| crystal | space group | system | method | remark | effective mass of electrons [m_e] | experiment |
|---|---|---|---|---|---|---|
| ordered Zr0.25Ti0.75O2 | P-4m2 | -3.6% biaxial strain in the (110) plane, other dimensions held | GFN1-xTB (tight binding) | - | 1.04 | - |
| zinc-blende CdS | F-43m | +1.5% biaxial strain in the (110) plane, other dimensions held | GLLB-SC | - | 0.17 | unstrained CdS (phase not stated): electron mass = 0.2 m_e (isotropic) |
| ordered WSe1.75S0.25 | Cm | -1% biaxial strain in the (001) plane | DFT-PBE | doubtful | 0.44 | - |
| ordered Ta0.75Nb0.25NO | Cm | +1% biaxial strain in the (001) plane | mBJ | - | 1.51 | - |
| ordered CdSe0.25Te0.75 | R3m | +1% biaxial strain in the (10-10) plane | DFT-PBEsol | doubtful: the gap is so narrow that the bands may be inverted | 0.04 | - |
| B1 Ba1 F4 I1 | F-43m | - | revPBE | - | 0.45 | - |
| O8 Si3 Zr1 | C2/m | - | revTPSS | - | 1.17 | - |
| Ga3Al2Sb5 | I-4m2 | - | LAK | - | 0.06 | - |
| quartz-type GaAsO4 | - | +3% biaxial strain in the (11-20) plane | DFT-PBE | - | 0.45 | - |
| ordered Sn0.5Ge0.5Si2N4 | Pm | -3% biaxial strain in the (001) plane | DFT-PBE | - | 0.48 | - |
| Nb2 O9 Sr4 | P-3m1 | - | DFT-PBE | - | 0.83 | - |
| Ge3 O9 Sb2 | - | nanosheet, +1.5% uniaxial strain in its plane, at right angles to a shortest lattice vector, other dimensions held | LAK | doubtful | 5.98 | - |